DFT results

When the (221) surface of orthorhombic triniobium aluminide (Nb3Al) (No. 63) is calculated with DFT-r2SCAN, the surface energy is 2.26 J/m².
When rhombohedral Hf2Na4Si3O12 (No. 167) is calculated with DFT-r2SCAN, the calculated band gap is 5.06 eV.
We ran DFT-r2SCAN on orthorhombic Ga3Ru2Nd3 (No. 63) and found that its energy of formation is -0.58 eV per atom.
When rhombohedral GaCdSbTe (No. 160) is calculated with DFT-HSE06, the calculated least direct gap is 0.59 eV, the calculated band gap with spin-orbit coupling is 0.32 eV, the density is 5.61 g/cm³ and the energy above competing phases is 45 meV/atom.
When phosphorus dissolved at low concentration in monoclinic ordered Ta0.5Nb2.5C2 (No. 12) is calculated with DFT-r2SCAN, the heat of solution of P on C's site is 0.23 eV, the heat of solution of P on C's site at saturation is 2.44 eV and the change of volume by one atom of P on C's site is 9.4 Å³.
We ran DFT-r2SCAN on the (017) surface of orthorhombic Bi4Pt4Ba3 (No. 71) and found that its work function is 3.62 eV.
We ran r2SCAN+rVV10 on the (112) surface of ScAg2 (I4/mmm) and found that its work function is 3.32 eV.
We ran DFT (LDA) on Heusler GaVFe2 (elements: metals) and found that its energy of the cheapest swap of two unlike atoms is 0.85 eV.
When rhombohedral ZrSc8N6 (No. 148) (face: (2 -1 6), rich: N) is calculated with DFT-r2SCAN, the surface energy of the lowest termination of (2−16) at the N-rich limit is 1.39 J/m² and the work function of the lowest termination of (2−16) at the N-rich limit is 2.52 eV.
When tetragonal Cu6CeSi2 (No. 123) is calculated with DFT-r2SCAN, the calculated band gap is 0.00 eV.
When trigonal Pb7Li8K8SiF48 (No. 149) is calculated with PBE0, the energy of formation is -2.60 eV per atom.
When orthorhombic Ti2Si3 (No. 69) is calculated with DFT-r2SCAN, the bulk modulus is 138 GPa.
We ran DFT-r2SCAN on a neutral Al vacancy in PtCu5Al2 (Pbam) and found that its change of the net moment by a vacancy is 0.00 μB.
When tetragonal Cu3AsTe4 (No. 121) is calculated with HSE06+D3, the density is 6.39 g/cm³ and the energy above competing phases is 51 meV/atom.
We ran r2SCANh on monoclinic Ta24Y7TlN48 (No. 8) and found that its calculated band gap is 1.46 eV.
When Al4Se3 (Pnnm) is calculated with r2SCAN+rVV10, the energy of formation is -0.46 eV per atom.